Computed values

rev-vdW-DF2//r2SCAN+rVV10 gives the reaction O-H* + SiMe3Cl → O-SiMe3* + HCl (first ligand exchange) on hydroxylated m-HfO2(-111) with 2.3 terminal and 2.3 bridging OH groups per nm² (1.31 nm² cell) (remark: r2SCAN+rVV10 missed its lab check on barriers; a lower path may exist; the saddle may be that of another motion) an activation energy from an intermediate of 1.01 eV, an energy of the transition state above the separated reactants of 0.20 eV, a barrier for the back reaction out of an intermediate of 1.55 eV and an overall barrier height, largest energy difference between any state and a later, higher one, counting desorption of 1.08 eV.
rev-vdW-DF2//r2SCAN+rVV10 gives the reaction Ni(CO)4 → Ni(CO)3* + CO* (dissociative adsorption) on pristine Ir(111) surface (1.02 nm² cell) (remark: r2SCAN+rVV10 missed its lab check on barriers) an activation barrier relative to the adsorbed state of 0.03 eV, an energy of the transition state above the separated reactants of -3.36 eV and an energy barrier of the reverse step of 0.51 eV.
HSE06-D3(BJ)//r2SCAN+rVV10 gives the reaction Ru(PhEt)(Et-chd·H)* + H2 → Ru(Et-chd·H)(H2)* + PhEt (with further changes of bonds) on methylated amorphous SiO2 (a model of SiOCH), with 2.8 Si-CH3 and 1.4 OH per nm², carrying the product of O-H* + Ru(PhEt)(Et-chd) → O-Ru(PhEt)(Et-chd·H)* (1.45 nm² cell) (remark: not checked against measurements; a lower path may exist; a structure isn't fully relaxed; an unconfirmed saddle; one patch of a glass that a learned potential made; the saddle may be that of another motion; the slab may have a lower form) an activation energy from the adsorbed state of 1.16 eV and a saddle-point energy relative to the isolated reactants of 1.09 eV.
HSE06-D3(BJ)//r2SCAN+rVV10 with a ωB97M-V cluster correction predicts that the reaction Si2H6(g) → SiH3* + SiH3* (dissociative adsorption) at the two atoms of one dimer (bare Si and bare Si) on otherwise Br-covered Si(001)-2×1 (2.36 nm² cell) (remark: r2SCAN+rVV10 missed its lab check on barriers) has an activation barrier relative to the adsorbed state of 0.86 eV, an energy of the transition state above the separated reactants of 0.13 eV, an energy barrier of the reverse step of 2.79 eV and an overall energy barrier (largest rise from any state to a later one) of 0.86 eV.
HSE06-D3(BJ)//r2SCAN+rVV10 with a ωB97M-V cluster correction predicts that the reaction Si2H6(g) → SiH3* + SiH3* (dissociative adsorption; SiH3 goes to the Si atom and SiH3 to the Sn atom) at the two atoms of one dimer (bare Si and bare Sn) on Si(001)-(2×1):H surface, apart from the reacting sites (2.36 nm² cell) (remark: r2SCAN+rVV10 missed its lab check on barriers; one fragment hasn't reached its own site) has an activation barrier relative to the adsorbed state of 0.42 eV, an energy of the transition state above the separated reactants of -0.21 eV and an overall energy barrier (largest rise from any state to a later one) of 0.42 eV.
RPBE//r2SCAN+rVV10 gives the etch step CHF3(g) → CF2 (near the surface, with no covalent bond to it) + F (on 1 Ga) + H (on 1 N) (CHF3 breaking its C-F bond) on bare (10-10) surface of GaN (0.99 nm² cell) (remark: not checked against measurements) an activation barrier relative to the adsorbed reactants of 0.57 eV, a ΔETS vs. isolated reactants of 0.67 eV, an Ea (reverse) of 0.39 eV and an overall energy barrier (largest rise from any state to a later one) of 0.67 eV.
HSE06-D3(BJ)//r2SCAN+rVV10 predicts that the etch step F2(g) → F (on a further Si) + F (on its neighbour Ge and a further Si), with the surface's Ge-Si parted (the first reaction of F2 near the Ge-Ge back bond of (*Ge)2GeF2; once the site has reacted with 1 F2) on Si0.5Ge0.5(100)-(2×1), with one F on each dimer atom (1.22 nm² cell) (remark: r2SCAN+rVV10 missed its lab check on barriers; another bond may react more easily; one random arrangement of the alloy; the saddle may be that of another motion) has an activation barrier relative to the adsorbed state of 0.03 eV, a ΔETS (relative to the separated reactants) of 0.00 eV, an Eb,rev of 5.51 eV and an overall barrier (largest rise from any state to a later one) of 0.03 eV.
r2SCAN on r2SCAN+rVV10 geometries predicts that the reaction Si-N + H2 → Si-H + H-N of one molecule with one Si-N bond in amorphous Si2N2O (at the bond with the lowest transition state found) (remark: barely checked against measurements; a learned potential made the glass; probably about 0.2 eV too low, to judge by coupled cluster on molecules) has an activation energy Ea from the lowest-energy pre-reaction state at the bond of 0.54 eV.